{"compound": "monoclinic arsenic(II) sulfide", "space_group": "C2/m", "system": "antimony incorporated on the sulfur sublattice, 1 in 24", "method": "LDA", "remark": "doubtful: it includes the strain energy of another functional's geometry", "substitution energy [eV]": 0.53}
{"compound": "cubic Ba2CdPoO6", "space_group": "Fm-3m", "system": "fluorine incorporated on the oxygen sublattice, 1 in 24", "method": "r2SCAN+rVV10", "remark": "doubtful", "substitution energy [eV]": -1.88}
{"compound": "tetragonal Hf2TiCrN4", "space_group": "I-4m2", "system": "tungsten incorporated on the chromium sublattice, 1 in 4", "method": "r²SCAN", "remark": "doubtful", "substitution energy [eV]": 1.60}
{"compound": "orthorhombic Ca2GaAl", "space_group": "Cmcm", "system": "silicon incorporated on the aluminum sublattice, 1 in 8", "method": "PET-OMat-S (machine-learned potential)", "substitution energy [eV]": 0.06}
{"compound": "hexagonal Mg4Ir2GeSi", "space_group": "P-6m2", "system": "arsenic incorporated on the germanium sublattice, 1 in 4", "method": "GGA-PBEsol", "substitution energy [eV]": 0.05}
{"compound": "tetragonal CuPN2", "space_group": "I-42d", "system": "niobium incorporated on the copper sublattice, 1 in 10", "method": "HSE", "substitution energy [eV]": 3.05}
{"compound": "LaCu2SnSb", "space_group": "Cmme", "system": "Pd substituting for Cu (5-fold site), 1 in 12", "method": "MACE-MPA-0 (machine-learned potential)", "substitution energy [eV]": -1.01}
{"compound": "monoclinic Sr3Pt4Ge2", "space_group": "C2/m", "system": "lanthanum incorporated on the strontium sublattice (12-fold site), 1 in 9", "method": "r2SCAN+SOC", "remark": "doubtful: it includes the strain energy of another functional's geometry", "substitution energy [eV]": -0.77}
{"compound": "hexagonal Mg5ZnGa2", "space_group": "P63/mmc", "system": "gold incorporated on the magnesium sublattice (4-fold site), 1 in 30", "method": "HSE", "substitution energy [eV]": -0.67}
{"compound": "monoclinic Cd4S3Te", "space_group": "Cm", "system": "chlorine incorporated on the tellurium sublattice, 1 in 4", "method": "r²SCAN", "substitution energy [eV]": -0.08}
{"compound": "orthorhombic PdSi2P3", "space_group": "Imm2", "system": "arsenic incorporated on the phosphorus sublattice (next to 2 Pd and 2 Si), 1 in 15", "method": "rMS-RPBEl", "remark": "doubtful: it includes the strain energy of another functional's geometry", "substitution energy [eV]": 0.24}
{"compound": "monoclinic AgZnInSe3", "space_group": "Cm", "system": "thallium incorporated on the indium sublattice, 1 in 6", "method": "PET-MAD-S 1.6 (machine-learned potential)", "substitution energy [eV]": 1.11}
{"compound": "MnTa2S4Se2", "space_group": "P3m1", "system": "Zr substituting for Ta (site 1 of 2), 1 in 8", "method": "r²SCAN", "remark": "not the ground state; doubtful: it includes the strain energy of another functional's geometry", "substitution energy [eV]": -0.85}
{"compound": "G-phase MnAl12", "system": "cadmium incorporated on the aluminum sublattice, 1 in 24", "method": "GGA-PBEsol", "substitution energy [eV]": 0.60}
{"compound": "Cu2Cr3SbS8", "space_group": "R-3m", "system": "Ag substituting for Cu, 1 in 4", "method": "LDA", "remark": "doubtful: it includes the strain energy of another functional's geometry", "substitution energy [eV]": 0.58}
{"compound": "monoclinic NaP2SbS6", "space_group": "P21", "system": "germanium incorporated on the phosphorus sublattice (site 1 of 2), 1 in 8", "method": "r²SCAN", "substitution energy [eV]": 1.12}